{"compound": "P42/nmc-phase Hf0.5Zr0.5O2 with 6.25% Ge cation substitution and uncompensated vacancies on 3.12% of the O sites", "system": "unstressed, disorder represented by a single Hf15Zr15Ge2O62 quasirandom cell", "method": "hybrid DFT (HSE06)", "remark": "not checked against measurements; the tetragonal cell is distorted, and is tetragonal only on average", "shortest axis of the pseudocubic unit cell [Å]": 5.073, "intermediate pseudocubic lattice constant [Å]": 5.091, "largest pseudocubic lattice parameter [Å]": 5.209}
{"compound": "tetragonal (P42/nmc) HfO2 with Lu on 18.8% of the cation sites and compensating vacancies on 4.69% of the O sites", "system": "stress-free, one quasi-random Hf26Lu6O61 cell", "method": "DFT (r2SCAN)", "remark": "not checked against measurements; the tetragonal cell is distorted, and is tetragonal only on average; nearer to cubic than to tetragonal", "shortest axis of the pseudocubic unit cell [Å]": 5.110, "intermediate pseudocubic lattice constant [Å]": 5.114, "largest pseudocubic lattice parameter [Å]": 5.115}
{"compound": "Hf0.5Zr0.5O2 in the tetragonal P42/nmc phase", "system": "ε_xx = ε_yy = -3% referred to the polar phase's (101) plane, this phase's own lowest-energy orientation, one SQS realization, Hf16Zr16O64", "method": "r²SCAN+rVV10", "remark": "not checked against measurements", "shortest axis of the pseudocubic unit cell [Å]": 4.889, "intermediate pseudocubic lattice constant [Å]": 5.104, "largest pseudocubic lattice parameter [Å]": 5.221}
{"compound": "HfO2 in the tetragonal P42/nmc phase", "system": "film constrained in plane to the (001) net of the polar phase, biaxially strained by -1%, in its own energetically favored orientation", "method": "r²SCAN+rVV10", "remark": "not checked against measurements", "shortest axis of the pseudocubic unit cell [Å]": 4.968, "intermediate pseudocubic lattice constant [Å]": 5.067, "largest pseudocubic lattice parameter [Å]": 5.179}
{"compound": "aluminum and niobium co-doped tetragonal-phase HfO2 (P42/nmc), at 6.25% and 6.25% of cation sites, respectively", "system": "ε_xx = ε_yy = +2% referred to the polar phase's (001) plane, this phase's own lowest-energy orientation, one SQS realization, Hf28Al2Nb2O64", "method": "DFT (PBEsol)", "remark": "not checked against measurements; the tetragonal cell is distorted, and is tetragonal only on average", "shortest axis of the pseudocubic unit cell [Å]": 5.017, "intermediate pseudocubic lattice constant [Å]": 5.080, "largest pseudocubic lattice parameter [Å]": 5.335}
{"compound": "O-deficient, Gd-doped monoclinic ZrO2 (P21/c), 6.25% of cation sites holding Gd and 1.56% of O sites empty for charge neutrality", "system": "ε_xx = ε_yy = -1% referred to the polar phase's (001) plane, this phase's own lowest-energy orientation, one SQS realization, Zr30Gd2O63", "method": "r²SCAN+rVV10", "remark": "not checked against measurements", "shortest axis of the pseudocubic unit cell [Å]": 5.037, "intermediate pseudocubic lattice constant [Å]": 5.224, "largest pseudocubic lattice parameter [Å]": 5.365}
{"compound": "ZrO2 (tetragonal, P42/nmc) with [Si] = 12.5% of cation sites and the dopants filling consecutive cation planes normal to the FE-phase a axis one by one", "system": "Zr28Si4O64 supercell, zero stress", "method": "DFT-LDA", "remark": "not checked against measurements; the tetragonal cell is distorted, and is tetragonal only on average", "shortest axis of the pseudocubic unit cell [Å]": 5.031, "intermediate pseudocubic lattice constant [Å]": 5.052, "largest pseudocubic lattice parameter [Å]": 5.081}
{"compound": "HfO2, tetragonal, S.G. P42/nmc, 25% of cation sites occupied by Zr", "system": "unstressed, disorder represented by a single Hf24Zr8O64 quasirandom cell", "method": "DFT (r2SCAN)", "shortest axis of the pseudocubic unit cell [Å]": 5.067, "intermediate pseudocubic lattice constant [Å]": 5.067, "largest pseudocubic lattice parameter [Å]": 5.207}